DFT results

| compound | symmetry | functional | result |
|---|---|---|---|
| CsMgVBr6 | C2 | r2SCAN+U+rVV10 | m*_DOS (electrons) 3.8 m_0; CB effective density of states at 300 K 1.9e+20 cm⁻³; energy separation to the next conduction band of the same spin 1.28 eV; separation between the spin-up and spin-down conduction band minima 1.26 eV; hole effective mass mh* 14 m_0; mh* (DOS) 7.3 m_0 |
| C8H9N3O3 | P21 | r2SCAN+rVV10 | m*_DOS (electrons) 8.6 m_0; CB effective density of states at 300 K 6.3e+20 cm⁻³; energy offset of the second conduction band from the first 0.00 eV; hole effective mass mh* 4.4 m_0; mh* (DOS) 4.3 m_0; effective density of states at the valence band edge at 300 K 2.3e+20 cm⁻³ |
| LiGe3P3 | Pmc21 | r2SCAN | m*_DOS (electrons) 0.35 m_0; CB effective density of states at 300 K 5.2e+18 cm⁻³; energy offset of the second conduction band from the first 0.44 eV; hole effective mass mh* 0.49 m_0; mh* (DOS) 0.58 m_0; effective density of states at the valence band edge at 300 K 1.1e+19 cm⁻³ |
| Mg2Mn3O7 | P-1 | r2SCAN+U | m*_DOS (electrons) 1.3 m_0; CB effective density of states at 300 K 3.7e+19 cm⁻³; energy separation to the next conduction band of the same spin 0.19 eV; hole effective mass mh* 6.8 m_0; mh* (DOS) 6.2 m_0; effective density of states at the valence band edge at 300 K 3.9e+20 cm⁻³ |
| SiSeS | C2/m | r2SCAN+rVV10 | m*_DOS (electrons) 1.5 m_0; CB effective density of states at 300 K 4.6e+19 cm⁻³; energy offset of the second conduction band from the first 1.15 eV; hole effective mass mh* 1.6 m_0; mh* (DOS) 2.7 m_0; effective density of states at the valence band edge at 300 K 1.1e+20 cm⁻³ |
| Cs2Ni3Se4 | Fmmm | r2SCAN+rVV10 | m*_DOS (electrons) 3.0 m_0; CB effective density of states at 300 K 1.3e+20 cm⁻³; energy offset of the second conduction band from the first 0.28 eV; hole effective mass mh* 1.6 m_0; mh* (DOS) 4.2 m_0; effective density of states at the valence band edge at 300 K 2.2e+20 cm⁻³ |
| CrUO4 | Pbcn | r2SCAN+U | m*_DOS (electrons) 8.1 m_0; CB effective density of states at 300 K 5.8e+20 cm⁻³; energy separation to the next conduction band of the same spin 0.00 eV; separation between the spin-up and spin-down conduction band minima 0.46 eV; hole effective mass mh* 7.0 m_0; mh* (DOS) 11 m_0 |
| CeCrF5 | C2/c | r2SCAN+U | m*_DOS (electrons) 12 m_0; CB effective density of states at 300 K 1.1e+21 cm⁻³; energy separation to the next conduction band of the same spin 0.00 eV; separation between the spin-up and spin-down conduction band minima 0.89 eV; hole effective mass mh* 16 m_0; mh* (DOS) 12 m_0 |